formula, space group, case, functional, ρ0 × λ (∥ c) [10⁻¹⁶ Ω m²]
Ta2Au, I4/mcm, on the lattice of Zr2Au, GGA-PBEsol, 11.12
Mg₂Cu intermetallic, P6₃/mmc, -, r²SCAN, 11.38
Mo₃Cu₂Al intermetallic, P4/mmm, -, r²SCAN, 31.92
niobium tungsten carbide (Nb₂WC₂), R3m, -, r²SCAN+SOC, 7.176